## HfTi3V6Mo4 (Cm)
DFT (r2SCAN) results
average distance from Ti to its 14 nearest neighbors: 2.871 Å
average distance from Hf to its 14 nearest neighbors: 2.920 Å